formula	symmetry	system	functional	result
TaNb3C4	C2/m	at 1.5 GPa	r2SCAN	unit cell dimension a 10.48 angstrom; cell length b 3.161 angstrom; c 5.477 angstrom; crystallographic density Dx 9.434 g/cm³; mean nearest-neighbor separation 2.228 angstrom; minimum first-shell distance around Ta 2.222 angstrom
barium zirconium tin oxide Ba2ZrSnO6	P4/mmm, No. 123	-	PBE	cell volume per atom 15 A^3/atom
gallium scandium oxide Ga3ScO6	R-3, No. 148	R-3 site ordering, fraction of unlike pairs = 50%	MACE-MPA-0+D3(BJ) (machine-learned potential)	bulk modulus K 195 GPa
lithium silver fluoride LiAgF2	R-3m, No. 166	-	PBEsol	bulk modulus K 67 GPa
potassium scandium niobium oxide KScNb2O6	I-42m, No. 121	-	PBE	average DOS within approximately ±0.2 eV of the Fermi level 0.617 states/eV per atom
PtSn intermetallic	P6_3/mmc, No. 194	lattice parameters set to AuSn values	revPBE	average DOS within approximately ±0.2 eV of the Fermi level 0.511 states/eV per atom; mean Fermi speed 7.646 10⁵ m/s
ordered Hf0.5Ti0.5N	C2/m, No. 12	+4.5% (100) biaxial strain, out-of-plane dimension fixed	PBEsol	mean nearest-neighbor separation 2.184 angstrom; minimum first-shell distance around Ti 2.162 angstrom; longest Ti bond length in the first coordination shell 2.350 angstrom
indium gallium aluminum arsenide InGa2Al3As6	Cm, No. 8	biaxially strained by -1% in the (001) plane	WC	calculated smallest direct gap 0.734 eV
In4AlP5	R3m	-	PBE	formation energy from the elements -0.3 eV per atom
calcium zirconium palladium phosphide CaZrPd4P4	C2/m, No. 12	biaxially strained by +1% in the (100) plane	r2SCAN	calculated band gap 0.0 eV
gallium aluminum arsenide Ga2AlAs3	Imm2, No. 44	-	PBEsol	calculated band gap 0.9 eV
HfTi3O8	C2/m	+1.2% shear strain between [001] and [010]	GLLB-SC	direction-averaged hole mass mh (harmonic mean) 2.281 m0